Relaxed structures from a DFT study of the reaction MoO2Br2* → MoOBr2* + O* on Si-terminated tetragonal MoSi2(112) precovered with 6.5 Br per nm²

They can include metastable forms and reference structures, such as a clean host or a free molecule. Learned potentials proposed many of the starting structures, and made any amorphous part.

A slab (Br8Mo24Si60), relaxed in rev-vdW-DF2 with the first 48 atoms held:
92
Lattice="12.8556 0 0 -3.222 9.6417 0 0 0 25" pbc="T T F"
Si 3.178 3.18 6
Si 9.606 3.18 6
Si -0.039 6.394 6
Si 6.389 6.394 6
Si 3.172 9.608 6
Si 9.6 9.608 6
Si 5.609 2.397 6.673
Si 12.036 2.397 6.673
Si 2.392 5.611 6.673
Si 8.82 5.611 6.673
Si -0.825 8.825 6.673
Si 5.603 8.825 6.673
Mo 1.581 1.583 7.321
Mo 8.009 1.583 7.321
Mo 4.793 4.797 7.321
Mo 11.22 4.797 7.321
Mo 1.576 8.011 7.321
Mo 8.004 8.011 7.321
Si 3.982 0.769 7.968
Si 10.41 0.769 7.968
Si 0.765 3.983 7.968
Si 7.193 3.983 7.968
Si 3.977 7.197 7.968
Si 10.404 7.197 7.968
Si 3.196 3.199 8.641
Si 9.624 3.199 8.641
Si -0.02 6.413 8.641
Si 6.407 6.413 8.641
Si 3.191 9.627 8.641
Si 9.619 9.627 8.641
Mo 5.597 2.385 9.289
Mo 12.024 2.385 9.289
Mo 2.38 5.599 9.289
Mo 8.808 5.599 9.289
Mo -0.836 8.813 9.289
Mo 5.591 8.813 9.289
Si 1.57 1.571 9.937
Si 7.997 1.571 9.937
Si 4.781 4.785 9.937
Si 11.209 4.785 9.937
Si 1.564 7.999 9.937
Si 7.992 7.999 9.937
Si 4 0.787 10.609
Si 10.428 0.787 10.609
Si 0.784 4.001 10.609
Si 7.212 4.001 10.609
Si 3.995 7.215 10.609
Si 10.423 7.215 10.609
Mo 3.175 9.628 11.243
Mo 9.629 9.624 11.244
Mo 3.197 3.179 11.277
Mo 9.608 3.193 11.259
Mo -0.008 6.418 11.256
Mo 6.406 6.394 11.259
Si -0.795 2.393 11.851
Si 5.542 2.445 11.88
Si 2.414 5.619 11.877
Si 8.812 5.605 11.863
Si -0.823 8.827 11.869
Si 5.572 8.829 11.893
Si 8.165 1.528 12.589
Si 1.606 8.05 12.603
Si 1.581 1.563 12.72
Si 8.021 7.998 12.736
Si 4.809 4.803 12.783
Si 11.224 4.786 12.751
Mo 10.49 0.786 13.126
Mo 0.771 4.008 13.1
Mo 10.433 7.203 13.103
Mo 7.264 4.042 13.223
Mo 4.003 7.231 13.174
Mo 4.006 0.722 13.259
Si 9.684 3.13 13.843
Si 3.06 3.4 13.838
Si -0.016 6.364 13.826
Si 6.43 6.364 13.821
Si 9.637 9.572 13.83
Si 6.32 1.669 13.995
Si -0.68 2.38 14.461
Si 9.119 5.535 14.458
Si 2.353 5.722 14.521
Si -0.792 8.669 14.482
Si 5.971 8.664 14.483
Si 2.866 9.041 14.533
Br 3.451 1.969 15.633
Br 6.692 3.218 15.767
Br -0.668 2.392 16.722
Br 9.121 5.583 16.718
Br -1.084 8.577 16.73
Br 6.22 8.672 16.729
Br 2.388 5.401 16.767
Br 2.563 9.054 16.776
